First-principles data

ordered Y2Si0.5Ge0.5S in No. 119, (100) surface plane, 14.1 Å thin film by r2SCAN → density of states within about 0.2 eV of the Fermi energy 0.178 states/eV per atom